First-principles data

compound & space group & system & theory & remark & result \\
\hline
RbTlSe & R3m & - & revTPSS & - & directional harmonic mean hole mass ⟨1/m$_h$*⟩⁻¹ 0.922 m₀ \\
Li$_2$LaBiTe$_4$ & P2/m & - & BEEF-vdW & doubtful & directional harmonic mean hole mass ⟨1/m$_h$*⟩⁻¹ 0.313 m₀ \\
YAlO$_3$ & P3m1 & - & LDA & - & directional harmonic mean hole mass ⟨1/m$_h$*⟩⁻¹ 1.352 m₀ \\
Ge2Bi2TeSe5 & Cm & - & r²SCAN+D3(BJ) & - & directional harmonic mean hole mass ⟨1/m$_h$*⟩⁻¹ 0.421 m₀; maximum zone-centre vibrational frequency of the computational cell 317.6 1/cm; alloy formation enthalpy from the P-31m parent compounds GeBiTe$_3$ and GeBiSe$_3$ 3.339 meV/atom \\
ordered AlP$_{0.875}$As$_{0.125}$ & F-43m & - & r²SCAN+D4 & - & directional harmonic mean hole mass ⟨1/m$_h$*⟩⁻¹ 0.348 m₀ \\
Cs$_4$K$_2$Rb$_2$SeS$_3$ & Fmm2 & - & HISS & doubtful & directional harmonic mean hole mass ⟨1/m$_h$*⟩⁻¹ 2.276 m₀ \\
Pb$_3$Zn$_2$SeTe$_4$ & R3m & - & optB88-vdW & - & directional harmonic mean hole mass ⟨1/m$_h$*⟩⁻¹ 0.416 m₀ \\
Ga2Te2S3 & C2/m & - & LDA & doubtful & directional harmonic mean hole mass ⟨1/m$_h$*⟩⁻¹ 0.172 m₀ \\
Y$_2$GaAlN$_4$ & I-4 & on the lattice of In2GaAlN4 & SCAN & doubtful & directional harmonic mean hole mass ⟨1/m$_h$*⟩⁻¹ 1.820 m₀ \\
ZnHfS$_2$O & Cc & - & PBEsol+U & - & directional harmonic mean hole mass ⟨1/m$_h$*⟩⁻¹ 0.553 m₀ \\
CsHSe & Ama2 & - & r2SCAN & - & directional harmonic mean hole mass ⟨1/m$_h$*⟩⁻¹ 1.259 m₀; Voigt–Reuss–Hill shear modulus 4.62 GPa; isotropic Young's modulus in the Voigt–Reuss–Hill (VRH) scheme 12.07 GPa; Poisson's ratio (Voigt–Reuss–Hill average) 0.304; isotropic aggregate V$_P$ 2.170 km/s \\
Cs2TeO4 & I4/mmm & - & SCAN+rVV10 & - & directional harmonic mean hole mass ⟨1/m$_h$*⟩⁻¹ 1.684 m₀ \\
BeZnCd$_2$S$_2$Se$_2$ & Pm & - & PBEsol & - & directional harmonic mean hole mass ⟨1/m$_h$*⟩⁻¹ 0.352 m₀; Voigt–Reuss–Hill shear modulus 24.47 GPa; isotropic Young's modulus in the Voigt–Reuss–Hill (VRH) scheme 65.26 GPa; maximum zone-centre vibrational frequency of the computational cell 547.1 1/cm; alloy formation enthalpy from the Pmc21 parent compounds BeCdSSe and ZnCdSSe 8.484 meV/atom; Poisson's ratio (Voigt–Reuss–Hill average) 0.334 \\
InAl$_3$P$_3$Sb & P3m1 & - & LDA & doubtful: the gap is so narrow that the bands may be inverted & directional harmonic mean hole mass ⟨1/m$_h$*⟩⁻¹ 0.258 m₀ \\
K2YbCl4 & I4/mmm & - & AM05 & 4f levels left out & directional harmonic mean hole mass ⟨1/m$_h$*⟩⁻¹ 2.443 m₀ \\
AlB$_4$N$_5$ & Imm2 & - & PBEsol & doubtful & directional harmonic mean hole mass ⟨1/m$_h$*⟩⁻¹ 0.956 m₀ \\
Tl2PdHgBr6 & C2/m & - & mBEEF & doubtful & directional harmonic mean hole mass ⟨1/m$_h$*⟩⁻¹ 2.424 m₀ \\
Ba$_2$FeSbO$_6$ & Fm-3m & - & SCAN & not the ground state; doubtful & directional harmonic mean hole mass ⟨1/m$_h$*⟩⁻¹ 0.664 m₀ \\
RbLiCdTe2 & I-4m2 & - & M11-L & doubtful & directional harmonic mean hole mass ⟨1/m$_h$*⟩⁻¹ 1.039 m₀ \\
MgZn$_2$SeTe$_2$ & P3m1 & - & TASK & - & directional harmonic mean hole mass ⟨1/m$_h$*⟩⁻¹ 0.343 m₀ \\
TlAlCl$_2$F$_4$ & C2/m & - & TASK & doubtful & directional harmonic mean hole mass ⟨1/m$_h$*⟩⁻¹ 1.248 m₀ \\
MgNb$_2$O$_6$ & C2/m & - & r2SCAN & - & directional harmonic mean hole mass ⟨1/m$_h$*⟩⁻¹ 2.385 m₀ \\
Sn$_3$Ge$_3$Se$_2$Te$_4$ & Cm & - & r²SCAN+rVV10 & doubtful: the cell's symmetry or starting geometry may have kept it from a lower structure & directional harmonic mean hole mass ⟨1/m$_h$*⟩⁻¹ 0.146 m₀ \\
Cs$_2$TaNbO$_6$ & Amm2 & - & SOGGA & - & directional harmonic mean hole mass ⟨1/m$_h$*⟩⁻¹ 1.834 m₀ \\